DFT results

We ran optB88-vdW//rev-vdW-DF2 on Ru(acac)3(ads) on Ru(0001) (acac: acetylacetonate) (remark: the same calculation in rev-vdW-DF2 missed its lab check; an adsorbed state has a lower form, perhaps behind a barrier) and found that its adsorption energy, with more negative values meaning stronger binding is -3.08 eV and its formation energy referenced to solid Ru and gas-phase CH₄, H₂O and H₂ is 13.34 eV.
When a Se-vacancy complex in Si (total magnetic moment 2 μB for q = 0 and 1 μB for q = -1) is calculated with DD-r2SCAN (remark: the spin is unsure; such values missed their lab check), the vertical optical ionization energy, electron to the conduction band, initial charge state -1 is 0.27 eV and the photon energy of vertical emission on hole capture at charge -1, if radiative is 0.88 eV.
We ran PBE0-D3(BJ) on the gas-phase reaction Hf(NHEt)(NMe2)3 → Hf(NH2)(NMe2)3 + C2H4 (remark: not checked against measurements) and found that its enthalpy of activation, ΔH‡, at T = 298 K for one step is 267.3 kJ/mol and its ΔS^‡ for one step at 298 K, 1 bar is -6 J/(mol K).
When gaseous CoCl2(PH3) is calculated with ωB97M(2)//PBE0-D3(BJ), the E(BS doublet) − E(quartet) is 18.9 kJ/mol.
When an O atom (bonded to H and O, and to Ti of the surface) of intact adsorbed H2O2 on TiN(100) (clean surface) (adsorbed at a surface density of 0.86 × 10¹⁴ per cm²) is calculated with r2SCAN+rVV10 (remark: at best metastable, as a reacted form is lower), the O-H bond distance is 0.97 Å, the O–O bond length is 1.46 Å, the oxygen–titanium bond distance to the surface is 2.26 Å and the z − z(top heavy atom of the adsorbate-free surface) is 2.2 Å.
When the reaction NbI5(g) + 2 SiCl4(g) + 13/2 H2(g) → NbSi2(s) + 8 HCl(g) + 5 HI(g) is calculated with optB88-vdW//rev-vdW-DF2 (remark: this method missed its lab check, putting depositions too far uphill), the ΔE_rxn (electronic) is 8.51 eV, the Gibbs free energy change at 200 °C for gaseous reactants and products each at 1 bar is 5.69 eV, the Gibbs free energy change at 300 °C for gaseous reactants and products each at 1 bar is 5.12 eV and the Gibbs free energy change at 400 °C for gaseous reactants and products each at 1 bar is 4.57 eV.
We ran HSE06 on r2SCAN geometries on an In atom (bonded to 7 O; to 6 O without the defect; 2.63 Å from the defect) at interstitial H (charge -1; as a hydroxyl; nearest metals Ga at 2.5 Å, Ga at 2.6 Å, Ga at 2.6 Å, Ga at 2.6 Å and In at 2.6 Å) in amorphous In-Ga-Zn oxide (In:Ga:Zn = 1:2:1) (remark: such values missed their lab check, which had only other elements; a learned potential made the glass; metals trap two of the electrons, and in HSE06 such forms are almost never as stable as charge +1) and found that its ¹¹⁵In quadrupole coupling C_Q (eQV_zz/h) is 248 MHz.
When an In atom (neighbours O at 2.03, 2.12, 2.18 and 2.24 Å; H at 1.86 Å; nearest metal Zn at 2.83 Å; 1.86 Å from the defect) at an O vacancy holding one H (charge +1; as H on metal; the missing O was bonded to 4 In; nearest metals In at 1.9 Å, In at 2.2 Å, In at 2.5 Å, Zn at 2.9 Å and In at 2.9 Å) in amorphous indium zinc oxide with an atomic In:Zn ratio of 1:2 is calculated with r2SCAN ΔSCF (remark: not checked against measurements; a learned potential made the glass; without the cell's charged background, about 0.2 eV higher per unit of positive charge), the In 3d XPS binding energy shift vs. the mean over In atoms in the defect-free film is 0.15 eV.
When [Co(C₃H₂O₄)(H₂O)₄] dissolved in water (octahedral, quartet, ligand bound by 2 carboxyl O; ligand, in any protonation state: malonate) is calculated with ωB97M-V/SMD//B3LYP-D4 with no outer waters, the lowest Co–O(carboxyl) Wiberg bond index is 0.20, the highest Co–O(carboxyl) Wiberg bond order is 0.21 and the Wiberg bond order between Co and coordinated water is 0.14.
We ran scalar-relativistic MP2 on an isolated system of one neutral cobalt atom and one neutral silver atom (zero of energy at infinitely separated atoms, lowest electronic state obtained) (remark: not checked against measurements) and found that its E_int at R = 0.7 Å is 576.4 eV, its E_int at R = 0.8 Å is 337.7 eV, its E_int at R = 0.9 Å is 207.3 eV, its E_int at R = 1 Å is 131.3 eV, its E_int at R = 1.2 Å is 53.14 eV and its E_int at R = 1.4 Å is 21.58 eV.
We ran CCSD(T)//PBE0-D3(BJ) on the gas-phase reaction Bi(tBu)3 → Bi(tBu)2 + tBu (remark: not checked against measurements) and found that its bond dissociation enthalpy (BDE) at 298 K is 177.9 kJ/mol.
When the complex formed by an interstitial H atom and F substituting for O in baddeleyite-type HfO₂ (O site with Hf coordination number 3 and average bond distance 2.08 Å, supercell moment 1 μB for charge +1, 0 μB for charge 0, metastable atomic arrangement for charge +1) is calculated with DD-r2SCAN (remark: one charge is never the lowest (negative U); the host also self-traps holes; such values missed their lab check), the photon energy of vertical emission on hole capture at charge 0, if radiative is 0.91 eV and the E_abs for hole photoemission to the valence band from q = +1 (vertical) is 5.03 eV.